hybrid DFT (HSE06) predicts that a vacancy on the Ga site near the interface of SiO2 and GaN (1-100) (1.5 Å into the GaN from interface 2, site bonded to 4 N) (remark: one site in one model; one charge is only metastable; the defect moves or rebonds away from this site; this method missed its lab check) has a Franck–Condon (vertical) charge transition level, +4 → +3, above the GaN valence band edge of 0.47 eV, an E_relax after vertical transition (+4 → +3) of 0.89 eV and a mass-weighted structural difference between the equilibrium geometries in charge states +4 and +3 of 2.4 amu^½ Å.

TASK gives interstitial O in the near-interface region of the Al2SiO5/GaN(0001) system (0.0 Å into the amorphous Al2SiO5 from interface 2, the N face, (000-1), of GaN against Al2SiO5, bonded to 1 Al + 3 Ga at charge +2, bonded to 1 Ga + 2 Si at charge -2) (remark: one site in one model; the same calculation in HSE06 missed its lab check) an effective correlation energy U_eff at charge state -1 of -0.20 eV.

PBEsol on HSE06 geometries predicts that a Cd_{Si} center in 4H-silicon carbide [P63mc] (4H polytype, charge -1, spin 1/2, on the hexagonal site of Si, about C1 symmetry, nucleus: Si with 4 C at 1.84 to 1.89 Å, 1.84 Å from the atom with the most spin, mean of 2 alike) (remark: the isotropic part lacks core polarization) has a ²⁹Si isotropic hyperfine coupling constant of 14.0 MHz and an anisotropic ²⁹Si hyperfine constant b (A∥ = a + 2b) of -0.01 MHz.

r2SCAN+rVV10 gives one CH4 molecule in GeSe2 (amorphous) (saddle-point configuration at one amorphous cell's bottleneck, nearest atom 2.25 Å from the bottleneck center in the gas-free matrix, minimum penetrant–matrix distance H–Se 2.77 Å) (remark: a learned potential made the glass) a net Bader charge on the molecule of -0.04 e, a r_max (longest bond in the molecule) of 1.091 angstrom, a maximum atomic displacement of the glass of 1.38 angstrom and an E_strain (glass) of 0.65 eV.

hybrid DFT (HSE06) predicts that interstitial Ar in BN [F-43m] (with the pure elements as reservoirs) (remark: a lower state may be missing; not converged with the cell's size; not checked against measurements) has a ΔH_f (E_F = E_VBM + E_g/2) of 24.91 eV, an equilibrium charge state for a mid-gap Fermi level of 1 e, a formation energy E_f of the defect with charge +2 for a Fermi level at the top of the valence band of 19.46 eV, a formation energy E_f of the defect with charge +1 for a Fermi level at the top of the valence band of 22.02 eV, a formation energy E_f of the defect with charge 0 for a Fermi level at the top of the valence band of 25.09 eV and a formation energy E_f of the defect with charge -2 for a Fermi level at the top of the valence band of 34.82 eV.

r2SCAN+rVV10 predicts that a 3-atom cobalt nucleus on the clean α-MoO3(010) surface (most stable isomer not lying flat on the surface) (remark: may include a change of the surface itself; an atom lies within the surface) has a d_min(Co-Co) in the cluster of 2.49 angstrom, a shortest distance to a surface O atom of 1.86 angstrom, a net atomic charge summed over the cluster, Bader method of 2.81 e, a net spin magnetization of the cluster by Hirshfeld partitioning of 4.8 Bohr magnetons and an adhesion energy from a single-point free-cluster reference at the supported geometry (positive if bound) of 7.57 eV.

r2SCAN+rVV10 predicts that the etch step (*O)SiF3 + HF(g) → *OH + SiF4(g) (HF breaking the last Si-O back bond, with a neighbouring group of the surface as the proton's relay; once the site has reacted with 2 HF; the site also has a dative bond to *NH2) on amorphous Si2N2O surface with 1.7 NH2/nm², 3.4 OH/nm² and 3.4 NH/nm² (at the Si coordinated before reaction to three F (1.64, 1.64, 1.67 Å), one N (1.74 Å) and one O (1.77 Å), the 1.77 Å bond breaking, 1.18 nm² cell) (remark: not checked against measurements; its edge-sharing tetrahedra may be unusually reactive; one patch of a glass that a learned potential made; one site of one small amorphous model; other bonds change too; the reference surface relaxed to a lower form; the surface is metastable, as it has a lower form) has an energy of the separated products relative to the separated reactants of -0.24 eV and a ΔE_rxn from isolated reactants to adsorbed products (before desorption) of -0.56 eV.

transition-state theory on r2SCAN+rVV10 with PBEsol's prefactor predicts that a single Pd adatom at an A step (with a square microfacet) of Ru(0001) (remark: this method missed its lab check on barriers; the slab's magnetism may be an artefact) has a k_terrace per path for hopping (T = 25 °C) of 1e+09 s⁻¹, a k_terrace per path for hopping (T = 100 °C) of 4.6e+09 s⁻¹, a k_terrace per path for hopping (T = 250 °C) of 2.7e+10 s⁻¹ and a k_terrace per path for hopping (T = 400 °C) of 7e+10 s⁻¹.

hybrid DFT (HSE06) gives interstitial H near the interface of SiO2 on relaxed Si0.5Ge0.5(001) (8.6 Å into the Si0.5Ge0.5 from interface 1, 2 Si neighbours at charge +1, 1 Si at charge -1) (remark: one site in one model; a metastable level; this method missed its lab check) a 0/-1 CTL referenced to the VBM of amorphous SiO2 of 4.38 eV and a conduction band minimum of amorphous SiO2 minus the (0/-1) charge transition level of 3.09 eV.

harmonic transition-state theory on optB88-vdW//rev-vdW-DF2 gives the step in which adsorbed CHCHCCHCH and adsorbed O react to give adsorbed CHCHCCHC and adsorbed OH on Rh(100) (remark: the same calculation in rev-vdW-DF2 missed its lab check on barriers) a log10 k_fwd (s⁻¹ per site, unit coverages) at 200 °C of 5.0, a log10 k_fwd (s⁻¹ per site, unit coverages) at 300 °C of 6.3, a log10 k_fwd (s⁻¹ per site, unit coverages) at 400 °C of 7.2 and a log10(k_rev/s⁻¹) at 300 °C, per site at unit coverages of 9.8.

PBEsol ΔSCF on r2SCAN+rVV10 geometries gives an N atom (in C4H12HfN2; bonded to 2 C and Hf, and to Hf of the surface) of the adsorbed product of the step Hf(NMe2)3* → Hf(NMe2)2* + NMe2* (earlier: Hf(NMe2)4 dissociates at its bond to NMe2) on clean (-111)-oriented monoclinic HfO2 surface (θ = 0.76 nm⁻²) (remark: not checked against measurements; the product may have lower forms) a N 1s binding energy minus that of N bonded to 2 C and one Hf in Hf(NMe2)4 gas of 0.28 eV.

r2SCAN+rVV10 predicts that a loss peak (mostly the antisymmetric N-H stretch of weakly hydrogen-bonded NH2 bonded to Hf and Si) in the infrared difference spectrum (after less before, reacting groups only, field normal to the surface, 20 cm-1 line width) of the step N-H* + N-HfCl3* → (N)2HfCl2* + HCl (earlier: HfCl4 binds at N-H and loses Cl as HCl) on β-Si3N4(0001) with 6.0 NH2 and 6.0 NH per nm² (1.5 nm² cell) (remark: not checked against measurements; the product may have lower forms) has a magnitude of the negative IR difference peak per cell, as the intensity of one line of equal height of 9.4 km/mol.

HSE06-D3(BJ) on r2SCAN+rVV10 geometries gives an AP-stacked MgCl2-on-SnS2 bilayer at 50% of the way from AbC AcB to AbC BaC stacking (atomic planes listed from the bottom, A/B/C for anions, layers strained to share one in-plane unit cell) (remark: not checked against measurements; sensitive to the layer spacing, which this method didn't relax) a relative stacking energy (AbC AcB set to zero) of 14.78 meV per unit cell.

ωB97M-V/SMD//B3LYP-D4 predicts that aqueous-phase In–N bond scission by HF + H3O⁺ in the InN model cluster In(OH)2(H2O)-NHIn(OH)2(H2O) (pathway with the new ligand coordinating to the metal first, 3 additional explicit waters, preformed etchant complex at 1 mol/L) (remark: this method missed its lab check; the metal has fewer neighbors than in many solids, so may react far more easily than its film; the metal may hold too few waters; ωB97M-V's barriers on metals are below measured ones; forms with a further bridge, which can be much lower, were left out) has a Gibbs free energy barrier at 25 °C (largest rise from the reactants or any preceding minimum) of 78.9 kJ mol⁻¹ and a log10 of the pseudo-first-order Eyring rate constant per bond in s⁻¹ at 25 °C and 1 mol/L preassociated etchant of -1.0.

DFT (r2SCAN) predicts that a Ca_{Li} center in ferroelectric lithium tantalate [R3c] has a Q_Bader(Ca), q = +1 of 1.57 e.

r2SCAN+rVV10//rev-vdW-DF2 predicts that the loss of one O atom from adsorbed CH2C(O)CHC(CH)O to the Al/Ru-terminated RuAl(110) surface, leaving CH2CCHC(CH)O* and O* (remark: not checked against measurements; the slab's lower magnetic state isn't used) has a reaction energy for separately adsorbed reactants and products of -0.44 eV.

DFT (PBEsol) predicts that B diffusion along the Rh(111)/Ti-terminated TiN(111) coincidence interface (16:13 surface unit cells, twist angle 13.9°, in-plane strain in TiN of -0.4% and -0.4%) (remark: the same calculation in r2SCAN missed its lab check; an idealized interface) has a Q = E_f + E_m along [-101] (E_f = 0 if no defect must form) of 2.03 eV, a Q = E_f + E_m along [1-21] (E_f = 0 if no defect must form) of 2.03 eV, a minimum activation energy over directions, referenced to bulk diffusion of -0.28 eV and an activation energy of the triple product sδD_gb minus that of bulk diffusion (easiest direction) of -0.60 eV.

DFT (r2SCAN) gives a Zn atom (bonded to 5 O; 4.00 Å from the defect) at an O vacancy (charge +2; the missing O was bonded to 1 Ga and 2 Zn; nearest metals Ga at 2.4 Å, Zn at 2.7 Å, Zn at 2.7 Å, Zn at 2.7 Å and Zn at 2.8 Å) in amorphous Ga-Zn-O with Ga:Zn = 1:5 (remark: such values missed their lab check; a learned potential made the glass) a nuclear quadrupole coupling constant C_Q of ⁶⁷Zn of -20.6 MHz and an electric field gradient asymmetry parameter of 0.59.

HSE06//r2SCAN+rVV10 predicts that the reaction HBr(g) → Br(surface) + 1/2 H2(g) on initially bare Si(111), with adatoms and rest atoms (2×2), after adsorbing 11.7 Br per nm² (1.53 nm² cell) (remark: r2SCAN+rVV10 missed its lab check on metals; a rebuilt layer, which a real surface needn't reach; this coverage is unstable against its neighbours, or a lower structure was missed) has an integral reaction energy at this coverage, averaged from zero coverage of -1.03 eV.

hybrid DFT (HSE06) predicts that the (N_{O} + Al_{Hf}) complex in HZO [Pc] (polar orthorhombic phase, Hf and Zr in alternate (001) planes, charge -1, spin 1/2, on the O site with 2 Hf and 1 Zr at a mean 2.11 Å, about C1 symmetry, nucleus: O with 1 Hf at 2.02 Å and 2 Zr at 2.02 to 2.12 Å, 2.9 Å from the atom with the most spin) (remark: this charge is never the stable one) has an isotropic hyperfine interaction with the oxygen-17 nucleus of -7.16 MHz, a ¹⁷O anisotropic hfi parameter (A∥ − a)/2 of -2.73 MHz, a quadrupolar coupling constant χ of oxygen-17 of -0.95 MHz, an asymmetry parameter η of 0.83, an atomic spin population (Voronoi partitioning) of 0.016 electrons and a site-projected net spin of s character (PAW sphere) of 0.001 electrons.

rev-vdW-DF2//r2SCAN+rVV10 predicts that the etch step COF2(g) → COF (on 1 P) + F (on 1 In) (COF2 breaking its C-F bond) on InP(110) at zero adsorbate coverage (periodic surface cell, 1.47 nm² in area) (remark: not checked against measurements; the path starts from an adduct; the saddle covers only a later part of the step) has an intrinsic barrier from the adsorbed state of 0.02 eV, a transition-state energy relative to the separated reactants of -0.60 eV and an E_a,overall (largest rise from any state to a later one) of 0.02 eV.

HSE06 on r2SCAN geometries gives a Zn atom (neighbours O at 1.90, 1.93 and 1.99 Å; H at 1.71 Å; nearest metal Zn at 2.90 Å; 1.71 Å from the defect) at an O vacancy holding one H (charge 0; as H on metal; the missing O was bonded to 1 Ga and 2 Zn; nearest metals Zn at 1.7 Å, Ga at 1.9 Å, Zn at 2.3 Å, Zn at 3.2 Å and Zn at 3.4 Å) in amorphous Ga-Zn-O with Ga:Zn = 1:2 (remark: not checked against measurements; a learned potential made the glass; it may ionize in a larger cell; the isotropic part lacks core polarization; this form is never the stable one in HSE06) a contact hyperfine coupling to the Zn-67 nucleus of 41.3 MHz, a principal ⁶⁷Zn HFCC (smallest in magnitude) of 37.7 MHz, a principal ⁶⁷Zn HFCC (middle in magnitude) of 38.8 MHz and a largest-magnitude principal value of the ⁶⁷Zn hyperfine tensor of 47.5 MHz.

HSE06 on r2SCAN geometries gives an O atom (bonded to 2 In and 2 Zn; 2.84 Å from the defect) at an O vacancy with one H 2.5 Å away (charge -1; as H on metal; the missing O was bonded to 3 In and 1 Zn; the metals nearest to the vacant site are In at 1.6 Å, In at 1.8 Å, Zn at 2.7 Å, In at 2.7 Å and In at 3.3 Å) in In-Ga-Zn oxide (amorphous, 5:1:3 metal atomic ratio) (remark: such values missed their lab check; a learned potential made the glass; metals trap two of the electrons, and in HSE06 such forms are almost never as stable as charge +1) a ¹⁷O C_Q of 2.45 MHz.

r2SCAN+rVV10 with HSE06 band edges predicts that a Ni_{Bi} center in BiSbTe3 [P2/m] (atomically ordered alloy) (remark: a charge may not be stable; a further charge may be stable; this method missed its lab check) has a lowest stable defect charge state of -3 e.